DFT results

Calculations on an O atom (bonded to 1 Ga and 2 Zn at 1.82 to 1.91 Å) in amorphous InGaZnO4 of low density (5.53 g/cm³) (defect-free, quenched sample 2) with r2SCAN meta-GGA (remark: such values missed their lab check; a learned potential made the glass) yield a nuclear quadrupole coupling constant C_Q of ¹⁷O of 5.34 MHz and a quadrupole asymmetry parameter η of 0.33. Calculations on an O atom (bonded to 2 Ga and 1 Zn at 1.82 to 2.04 Å) (the higher in coupling of 2 such) in amorphous In-Ga-Zn-O (In:Ga:Zn = 1:3:6) (defect-free, melt-quenched sample 1) with LAK on r²SCAN geometries (remark: such values missed their lab check; a learned potential made the glass) yield a nuclear quadrupole coupling constant C_Q of ¹⁷O of 5.15 MHz. Calculations on an O atom (of a hydroxyl; neighbours Ga at 1.88 Å (which has 4 O), Ga at 1.99 Å (5 O); H at 0.974 Å; 0.97 Å from the defect) at an O vacancy holding two H (charge +2; as one H on metal and a hydroxyl; the missing O was bonded to 3 Ga; nearest metals Ga at 1.8 Å, Ga at 1.9 Å, Ga at 2.2 Å, Ga at 3.4 Å and Ga at 3.7 Å) in non-crystalline Ga-Zn oxide of metal composition Ga:Zn = 5:1 with HSE06 on r²SCAN geometries (remark: such values missed their lab check; a learned potential made the glass) yield a nuclear quadrupole coupling constant C_Q of ¹⁷O of -6.52 MHz and a quadrupole asymmetry parameter η of 0.68. Calculations on an O atom (bonded to 3 In and 1 Ga; 3.99 Å from the defect) at interstitial H (charge -1; as a hydroxyl; nearest metals Zn at 2.5 Å, Zn at 2.6 Å, Ga at 2.7 Å, In at 2.8 Å and Ga at 3.0 Å) in amorphous In-Ga-Zn-O (In:Ga:Zn = 2:1:1) with LAK on r²SCAN geometries (remark: such values missed their lab check; a learned potential made the glass; the structure isn't a minimum in HSE06; metals trap two of the electrons, and in HSE06 such forms are almost never as stable as charge +1; includes a lasting rearrangement of the glass) yield a nuclear quadrupole coupling constant C_Q of ¹⁷O of 4.28 MHz. With LAK on r²SCAN geometries, we obtain for an O atom (bonded to 1 Ga and 3 Zn; 3.46 Å from the defect) at an O vacancy holding one H (charge -1; as H on metal; the missing O was bonded to 1 Ga and 3 Zn; nearest metals Ga at 1.5 Å, Zn at 1.7 Å, Zn at 1.8 Å, Zn at 2.0 Å and Ga at 3.3 Å) in amorphous Ga-Zn oxide (Ga:Zn = 1:1) (remark: such values missed their lab check; a learned potential made the glass; metals trap two of the electrons, and in HSE06 such forms are almost never as stable as charge +1) a nuclear quadrupole coupling constant C_Q of ¹⁷O of -2.89 MHz. With LAK on r²SCAN geometries, we obtain for an O atom (bonded to 1 In, 1 Ga and 2 Zn; 3.18 Å from the defect) at an O vacancy (charge 0; the missing O was bonded to 1 In, 1 Ga and 1 Zn; nearest metals Ga at 1.4 Å, Zn at 2.0 Å, In at 2.0 Å, In at 3.3 Å and Zn at 3.4 Å) in amorphous In-Ga-Zn oxide (In:Ga:Zn = 2:3:1) (remark: such values missed their lab check; a learned potential made the glass) a nuclear quadrupole coupling constant C_Q of ¹⁷O of -2.61 MHz. With r2SCAN meta-GGA, we obtain for an O atom (bonded to 3 Ga at 1.81 to 1.99 Å) in Ga2O3 (amorphous) (defect-free, melt-quenched sample 3) (remark: such values missed their lab check; a learned potential made the glass) a nuclear quadrupole coupling constant C_Q of ¹⁷O of 6.64 MHz and a quadrupole asymmetry parameter η of 0.49. With r2SCAN meta-GGA, we obtain for an O atom (bonded to 3 In; 2.37 Å from the defect) at interstitial H (charge -1; as H on metal; nearest metals In at 1.8 Å, In at 2.0 Å, In at 2.5 Å, In at 3.3 Å and In at 3.7 Å) in amorphous In2O3 (remark: such values missed their lab check; a learned potential made the glass; usually not the lowest form at this charge) a nuclear quadrupole coupling constant C_Q of ¹⁷O of 5.74 MHz and a quadrupole asymmetry parameter η of 0.49. Calculations on an O atom (bonded to 3 In and 1 Ga at 1.91 to 2.28 Å) in amorphous In-Ga oxide (In:Ga = 3:1) (defect-free, quenched sample 2) with r²SCAN with semicore states (remark: such values missed their lab check; a learned potential made the glass) yield a nuclear quadrupole coupling constant C_Q of ¹⁷O of 2.88 MHz. With LAK on r²SCAN geometries, we obtain for an O atom (bonded to 3 In and 1 Zn; 2.88 Å from the defect) at an O vacancy holding one H (charge -1; as H on metal; the missing O was bonded to 3 In; nearest metals Ga at 1.6 Å, In at 2.1 Å, In at 2.1 Å, In at 2.2 Å and In at 3.9 Å) in amorphous In-Ga-Zn-O (In:Ga:Zn = 10:1:1) (remark: such values missed their lab check; a learned potential made the glass; it may ionize in a larger cell; metals trap two of the electrons, and in HSE06 such forms are almost never as stable as charge +1) a nuclear quadrupole coupling constant C_Q of ¹⁷O of 2.57 MHz. With r2SCAN meta-GGA, we obtain for an O atom (bonded to 3 In; 2.68 Å from the defect) at an O vacancy (charge +2; the missing O was bonded to 4 In; nearest metals In at 2.2 Å, In at 2.2 Å, In at 2.7 Å, In at 3.4 Å and In at 3.7 Å) in amorphous In-Ga-Zn-O (In:Ga:Zn = 4:1:1) (remark: such values missed their lab check; a learned potential made the glass; includes a lasting rearrangement of the glass) a nuclear quadrupole coupling constant C_Q of ¹⁷O of 4.76 MHz and a quadrupole asymmetry parameter η of 0.56. With LAK on r²SCAN geometries, we obtain for an O atom (bonded to 2 In and 1 Ga; 3.82 Å from the defect) at interstitial H (charge -1; as a hydroxyl; nearest metals Ga at 2.3 Å, Ga at 2.8 Å, In at 2.9 Å, Zn at 2.9 Å and In at 3.3 Å) in amorphous In-Ga-Zn-O (In:Ga:Zn = 2:2:1) (remark: such values missed their lab check; a learned potential made the glass; metals trap two of the electrons, and in HSE06 such forms are almost never as stable as charge +1; includes a lasting rearrangement of the glass) a nuclear quadrupole coupling constant C_Q of ¹⁷O of 5.12 MHz. With HSE06 on r²SCAN geometries, we obtain for an O atom (bonded to 2 In, 1 Ga and 1 Zn; 2.83 Å from the defect) at an O vacancy (charge 0; the missing O was bonded to 1 In, 1 Ga and 1 Zn; nearest metals Ga at 1.4 Å, In at 1.8 Å, Zn at 2.4 Å, Zn at 3.2 Å and Zn at 3.3 Å) in amorphous In-Ga-Zn-O (In:Ga:Zn = 1:1:2) (remark: such values missed their lab check; a learned potential made the glass) a nuclear quadrupole coupling constant C_Q of ¹⁷O of 1.39 MHz. Calculations on an O atom (bonded to 2 Ga and 1 Zn at 1.84 to 1.97 Å) in amorphous In-Ga-Zn-O (In:Ga:Zn = 1:4:1) (defect-free, melt-quenched sample 1) with r²SCAN with semicore states (remark: such values missed their lab check; a learned potential made the glass) yield a nuclear quadrupole coupling constant C_Q of ¹⁷O of 4.48 MHz. With r2SCAN meta-GGA, we obtain for an O atom (bonded to 2 In, 1 Ga and 1 Zn; 3.14 Å from the defect) at an O vacancy holding one H (charge +1; as H on metal; the missing O was bonded to 2 In and 1 Ga; nearest metals In at 2.0 Å, In at 2.4 Å, Ga at 2.4 Å, Ga at 3.2 Å and Zn at 3.5 Å) in amorphous In-Ga-Zn-O (In:Ga:Zn = 3:1:2) (remark: such values missed their lab check; a learned potential made the glass; the sign means little, as η is near 1) a nuclear quadrupole coupling constant C_Q of ¹⁷O of -1.88 MHz and a quadrupole asymmetry parameter η of 0.93. With LAK on r²SCAN geometries, we obtain for an O atom (bonded to 2 Ga and 1 Zn; 3.35 Å from the defect) at an O vacancy (charge 0; the missing O was bonded to 1 Ga and 2 Zn; nearest metals Ga at 1.5 Å, Zn at 1.6 Å, Zn at 2.0 Å, Ga at 3.1 Å and Zn at 3.6 Å) in non-crystalline Ga-Zn oxide of metal composition Ga:Zn = 1:2 (remark: such values missed their lab check; a learned potential made the glass) a nuclear quadrupole coupling constant C_Q of ¹⁷O of 5.23 MHz.